{"formula": "reaction Ru(acac)2(CO)2* + O* → Ru(CH3C(O)CHC(CH2)O)(acac)(CO)2* + OH* on Ru(10-15)", "case": "acac: acetylacetonate", "xc": "harmonic transition-state theory on RPBE//rev-vdW-DF2", "remark": "a lower path, on which other bonds change too, may exist", "log10 of the forward rate constant in s⁻¹ at 200 °C, per site at unit coverages": -4.0, "log10 of the forward rate constant in s⁻¹ at 300 °C, per site at unit coverages": -1.2, "log10 of the forward rate constant in s⁻¹ at 400 °C, per site at unit coverages": 0.8, "log10 of the reverse rate constant in s⁻¹ at 300 °C, per site at unit coverages": -11.2}